First-principles data

crystal & space group & case & expt. & functional & remark & result \\
\hline
Bi2Sn2O7 & P212121 & - & - & r²SCANh & - & net magnetic moment μ 0.0 μ_B/atom \\
CdZnS$_2$ & No. 160 & temperature: 300 & - & Boltzmann equation in PET-MAD, on a structure that the potential relaxed and DFT didn't & - & average lattice thermal conductivity at 300 K from the Boltzmann transport equation with a machine-learned potential 5.99 W/m-K; κ$_L$ along the highest-κ$_L$ direction (BTE, MLIP, 300 K) 6.85 W/m-K; smallest principal value of the MLIP-based BTE lattice thermal conductivity tensor at 300 K 4.28 W/m-K; ratio of κ$_L$ along the most conductive direction to that along the least conductive at 300 K (Boltzmann transport, ML interatomic potential) 1.60; orientation-averaged phonon thermal conductivity at 300 K excluding phonon-isotope scattering (BTE with MLIP force constants) 6.20 W/m-K; average phonon linewidth as a percentage of frequency at 300 K from a BTE calculation with a machine learning potential (MLP) 2.09 % \\
HP-Bi2O3 & P31c & - & - & r2SCAN meta-GGA & - & ε$_{elec}$ from r2SCAN 6.68 \\
Sc$_5$ZrN$_4$ & No. 12 & - & - & r²SCAN with the coupling to phonons & - & Sommerfeld constant from r2SCAN with any spin-orbit coupling correction included 8.13 mJ/(mol K²) \\
Zn3Ti4Mo3O20 & P2/c & - & - & r²SCANh & - & net magnetic moment μ 0.0 μ_B/atom \\
Sr$_4$TiMo$_3$O$_{12}$ & No. 123 & (1 0 0) face & - & r2SCAN meta-GGA & - & surface energy per unit area 1.3 J m-2 \\
NaV$_2$Te$_4$ & No. 12 & - & - & DFT (PBEsol) & - & heat of formation -0.5 eV per atom \\
GaCrVO$_4$Br & No. 12 & - & - & r²SCAN+U & - & net magnetic moment μ 0.0 μ_B/atom \\
Nb5As4 & I4/m & - & - & r2SCAN meta-GGA & - & average volume per atom 19 Å3/atom \\
Zr$_3$GeO$_8$ & No. 121 & - & - & G0W0@r²SCAN & - & G0W0 Fermi surface complexity factor for holes 1.6; hole mass m$_h$ at the G_0W_0 level (min. over directions) 2.57 m_0; one-shot GW effective mass of holes in the heaviest direction 2.73 m_0; assured p-type complexity factor calculated with G0W0 1.6; assured hole density-of-states effective mass (G0W0) 3.63 m_0 \\
YAgTe$_2$ & No. 156 & temperature: 900, bands: hse06, carriers: holes, doping: 19 & - & AMSET without the carriers' screening of phonons (r²SCAN's bands fitted to HSE06's, with spin-orbit coupling) & - & thermoelectric power from AMSET for 10¹⁹ holes/cm³ at 900 K 413 μV/K; p-type PF_max (AMSET, 900 K) 14.1 μW/(cm K²); peak thermoelectric power factor (PF) for holes along the most favorable axis calculated with AMSET at 900 K 15.0 μW/(cm K²); best-to-worst-axis S²σ ratio at 900 K from AMSET, at the hole concentration that maximises the best-axis S²σ 1.1; ZT_max (p-type, T = 900 K, κ$_{ph}$ assumed) 0.73 \\
MgHf$_2$N$_3$ & No. 71 & - & - & r2SCAN meta-GGA & - & lowest principal plasma energy 4.59 eV; median-to-maximum ratio of the plasma frequencies along the three principal axes 0.88; solar absorptance of a flat surface 44 %; visible light transmittance of a film 10 nm thick 76 %; plasmonic figure of merit −ε′/ε″ at 633 nm 0.00; 633 nm reflectivity 39 % \\
magnesium nitride & No. 167 & temperature: 300 & - & Boltzmann equation in r²SCAN & - & κ$_l$,avg at T = 300 K (r²SCAN) 16.3 W/m-K; minimum principal component of κ$_{ph}$(300 K) from the BTE at the r²SCAN level 15.76 W/m-K; highest-to-lowest directional ratio of lattice thermal conductivity κ$_l$ at 300 K obtained by solving the BTE with r2SCAN force constants 1.10; r2SCAN BTE mode-averaged phonon linewidth normalized by frequency at 300 K 1.02 %; proportion of κ$_L$ due to wave-like phonon tunnelling at 300 K (Boltzmann equation, r2SCAN) 2.49 % \\
V$_2$MoO$_6$ & No. 136 & - & - & r2SCAN meta-GGA & - & heat of formation -2.5 eV per atom \\
BaC & No. 12 & - & - & r2SCAN meta-GGA & - & average volume per atom 35 Å3/atom \\
Na$_2$Ba$_3$Zr(PO$_4$)$_4$ & No. 147 & - & - & HSE06 hybrid DFT & - & HSE06 maximum zone-center phonon frequency without the non-analytical term correction 1204 cm^-1; integrated molar absorption coefficient of the strongest IR line at the HSE06 level 7146 km/mol per formula unit; HSE06 total integrated infrared absorption intensity per unit volume 52.19 km/mol per Å³; HSE06 IR intensity ratio I$_{max}$/ΣI 34 %; HSE06 frequency of the most intense IR mode 963 cm^-1 \\
Cd2AsI & P-4m2 & - & - & r²SCAN+rVV10 with independent particles and HSE06's gap, at long wavelengths & - & static birefringence Δn (IPA) 0.131; static refractive index in the independent-particle approximation 2.64 \\
Ba$_4$Mg$_2$B$_3$C$_9$O$_{15}$N$_9$ & No. 146 & - & - & HSE06 hybrid DFT & - & calculated band-gap energy 5.8 eV \\
ScGa2O4 & C2/m & temperature: 300 & - & Boltzmann equation in PET-MAD, on a structure that the potential relaxed and DFT didn't & - & average lattice thermal conductivity at 300 K from the Boltzmann transport equation with a machine-learned potential 16.78 W/m-K; κ$_L$ along the highest-κ$_L$ direction (BTE, MLIP, 300 K) 31.14 W/m-K; smallest principal value of the MLIP-based BTE lattice thermal conductivity tensor at 300 K 8.30 W/m-K; ratio of κ$_L$ along the most conductive direction to that along the least conductive at 300 K (Boltzmann transport, ML interatomic potential) 3.75; orientation-averaged phonon thermal conductivity at 300 K excluding phonon-isotope scattering (BTE with MLIP force constants) 16.96 W/m-K; average phonon linewidth as a percentage of frequency at 300 K from a BTE calculation with a machine learning potential (MLP) 1.16 % \\
KHI$_2$ & No. 166 & - & - & r²SCANh & - & calculated minimum direct energy gap 4.95 eV; calculated E$_{gap}$ with SO coupling 4.76 eV; ρ 2.66 g cm⁻³; E$_{hull}$ (compound itself excluded from the hull) 45 meV/atom \\
Sr$_2$BeAl & No. 160 & - & - & r²SCAN+rVV10 & - & heat of formation 0.0 eV per atom \\
phenakite (beryllium silicate) & - & - & density = 2.99 g/cm³ (phenacite, theoretical density) & r2SCAN meta-GGA & - & ρ 2.96 g cm⁻³; E$_{hull}$ (compound itself excluded from the hull) -17 meV/atom; atomisation energy per atom 6.36 eV per atom \\
Rb$_3$ReO$_5$ & No. 14 & - & - & r2SCAN meta-GGA & - & average volume per atom 22 Å3/atom \\
Nd$_2$MoO$_6$ & No. 15 & - & - & HSE06 hybrid DFT & 4f levels left out & calculated band-gap energy 3.5 eV \\